First-principles data

Crystal & Case & Theory & Remark & Stable charge across the gap of Si [e] \\
\hline
O vacancy with added H and OH near the interface of SiO2 on Si(001) (model 3) & depth in Si = 0.3 Å, relative to interface 1 & HISS & one site in one model; shallow levels aren't counted; a lower structure may be missing & 0.00 \\
interstitial O near the HfO$_2$/Si(001) interface & 0.9 Å into the amorphous HfO2 from interface 2, the lower (001) face of Si against HfO2, bonded to 1 Hf + 1 Si at charge 0, bonded to 1 Hf + 1 Si at charge -2 & HISS & one site in one model; shallow levels aren't counted; the defect moves or rebonds away from this site & 0.00 \\
Si dangling bond (backed by two N and one O) with added O near the interface of Si2N2O on Si(001) & depth in a-Si$_2$N$_2$O = 3.4 Å, relative to interface 2 & DFT-r2SCAN & one site in one model; shallow levels aren't counted; a lower structure may be missing; the passivant also bonds to other atoms & -1 \\